{"compound": "LaRuGe", "space_group": "I4/mmm", "system": "(001) surface", "method": "r2SCAN", "vacuum work function [eV]": 2.40}